At the RPBE//r²SCAN+rVV10 level, the reaction O-H* + GeCl4 → O-GeCl3* + HCl (first ligand exchange) on hydroxylated monoclinic-phase HfO2(-111) at 2.3 terminal plus 2.3 bridging OH per nm² (periodic cell with a 1.31 nm² cross section) (remark: not checked against measurements) shows an adsorption energy before reaction (negative if bound) of 0.50 eV and a reaction energy (from the separated reactants to the separated products, at the best site found) of 0.45 eV.